DFT results

1. RuIr5 (Cmmm): r²SCAN+SOC density of states within about 0.2 eV of the Fermi level 0.852 states/eV per atom